Within r2SCAN, monoclinic Ba<sub>5</sub>Te<sub>3</sub>SSe (#8) is found to have a volume of 40.2 Å³/atom. cubic LiPd<sub>2</sub>In (#225) was studied in PBEsol, where its density of states within about 0.2 eV of the Fermi level equals 0.423 states/eV per atom and its mean Fermi velocity equals 7.328 10⁵ m/s. Within PBEsol, BaAuIn3 (I4mm) (remark: without LO-TO splitting) is found to have a top optical phonon of 152 cm-1. orthorhombic Sr<sub>2</sub>IrGe (#38) was studied in PBEsol, where its energy of formation equals -0.45 eV/atom.